{"compound": "zinc-blende ZnS", "space_group": "F-43m", "system": "interstitial Br, in the lowest form on its migration path", "method": "r²SCAN", "remark": "not checked against measurements", "relaxation volume for q = +1, EF at the VBM [Å^3]": 35.1, "defect relaxation volume in charge state +1 at EF = E_CBM [Å^3]": 44.5}
{"compound": "wurtzite GaN", "space_group": "P63mc", "system": "Be on Ga's site next to S on N's site, in its lowest form at each charge", "method": "DD-r²SCAN", "remark": "not checked against measurements", "defect relaxation volume for q = 0 [Å^3]": 4.6, "slope of the defect formation energy versus biaxial strain in the (001) plane (tensile positive) for charge state 0 [meV/%]": -94, "rate of change of the formation energy with uniaxial-stress tensile strain along [100], q = 0, lowest value over orientations [meV/%]": -42, "rate of change of the formation energy with uniaxial-stress tensile strain along [100], q = 0, highest value over orientations [meV/%]": -11}
{"compound": "4H-SiC", "space_group": "P63mc", "system": "As on Si's site next to Mg on Si's site, in its lowest form at each charge", "method": "HSE06", "remark": "not checked against measurements", "relaxation volume for q = -1, EF at the VBM [Å^3]": 9.5, "defect relaxation volume in charge state -1 at EF = E_CBM [Å^3]": 9.1, "strain derivative of the defect formation energy, dE_f/dε, for biaxial tension in the (001) plane, q = -1, EF at the VBM [meV/%]": -230, "rate of change of the formation energy with uniaxial-stress tensile strain along [100], q = -1, Fermi energy at the valence band edge, lowest value over orientations [meV/%]": -94, "upper limit over orientations of the formation energy vs. tensile strain slope, uniaxial stress along [100], charge -1, Fermi energy at the valence band edge [meV/%]": -89}
{"compound": "cubic diamond (carbon)", "system": "substitutional N next to a monovacancy, in the lowest form on its migration path", "method": "PBEsol", "remark": "a rival form or path lies close; the same calculation in r2SCAN missed its lab check", "relaxation volume for q = -1, EF at the VBM [Å^3]": -0.1, "defect relaxation volume in charge state -1 at EF = E_CBM [Å^3]": -0.9}
{"compound": "Si (silicon)", "system": "substitutional Bi next to a monovacancy, in its lowest form at each charge", "method": "HSE06", "remark": "the spin is unsure", "relaxation volume for q = +1, EF at the VBM [Å^3]": 2.4, "defect relaxation volume in charge state +1 at EF = E_CBM [Å^3]": -0.4, "minimum dE_f/dε over defect orientations for biaxial tensile strain in the (001) plane, q = +1, EF at the VBM [meV/%]": -23, "(dE_f/dε_∥)_max over orientations, (001) biaxial strain, tension positive, q = +1, EF = E_VBM [meV/%]": -10, "rate of change of the formation energy with uniaxial-stress tensile strain along [110], q = +1, Fermi energy at the valence band edge, lowest value over orientations [meV/%]": -60, "upper limit over orientations of the formation energy vs. tensile strain slope, uniaxial stress along [110], charge +1, Fermi energy at the valence band edge [meV/%]": 50}
{"compound": "monoclinic ZrO2", "space_group": "P21/c", "system": "Sr on Zr's site next to interstitial H, in its lowest form at each charge", "method": "r²SCAN", "remark": "the pair may not be bound; not checked against measurements", "relaxation volume for q = -3, EF at the VBM [Å^3]": 18.6, "defect relaxation volume in charge state -3 at EF = E_CBM [Å^3]": 18.2, "strain derivative of the defect formation energy, dE_f/dε, for biaxial tension in the (001) plane, q = -3, EF at the VBM [meV/%]": -290, "rate of change of formation energy with axial tensile strain, stress applied along [100] only, charge -3, electron chemical potential at the valence band maximum [meV/%]": -177}
{"compound": "Au (gold)", "space_group": "Fm-3m", "system": "B hopping between interstitial positions, at the highest saddle for diffusion in three dimensions, B next to 4 Au", "method": "r²SCAN", "remark": "rough, from a coarse k-mesh", "Ω_rel [Å^3]": 11.5}
{"compound": "monoclinic hafnia", "system": "substitutional Ba on the Hf site next to substitutional Ta on the Hf site, in its lowest form at each charge", "method": "r²SCAN", "remark": "the spin is unsure; the pair may not be bound; not checked against measurements", "relaxation volume for q = -3, EF at the VBM [Å^3]": 23.2, "defect relaxation volume in charge state -3 at EF = E_CBM [Å^3]": 20.6}
{"compound": "tetragonal rutile tin dioxide", "system": "substitutional Ta on the Sn site next to a Sn monovacancy, in the lowest form on its migration path", "method": "HSE06", "remark": "not checked against measurements", "relaxation volume for q = -3, EF at the VBM [Å^3]": 8.0, "defect relaxation volume in charge state -3 at EF = E_CBM [Å^3]": -18.4}
{"compound": "AlN (aluminum nitride)", "system": "substitutional S on the N site next to substitutional Si on the Al site, in its lowest form at each charge", "method": "DD-r²SCAN", "remark": "not checked against measurements", "defect relaxation volume for q = 0 [Å^3]": 13.2, "slope of the defect formation energy versus biaxial strain in the (001) plane (tensile positive) for charge state 0 [meV/%]": -215, "rate of change of the formation energy with uniaxial-stress tensile strain along [100], q = 0, lowest value over orientations [meV/%]": -98, "rate of change of the formation energy with uniaxial-stress tensile strain along [100], q = 0, highest value over orientations [meV/%]": -35}
{"compound": "C-type yttria", "system": "substitutional Al on the Y site next to substitutional Hf on the Y site, in its lowest form at each charge", "method": "DD-r²SCAN", "remark": "not checked against measurements", "defect relaxation volume for q = 0 [Å^3]": -14.0}
{"compound": "GaAs (gallium arsenide)", "system": "interstitial Ag, in the lowest form on its migration path", "method": "HSE06", "remark": "a rival form or path lies close; the same calculation in r2SCAN missed its lab check", "relaxation volume for q = +1, EF at the VBM [Å^3]": 17.7, "defect relaxation volume in charge state +1 at EF = E_CBM [Å^3]": 36.5}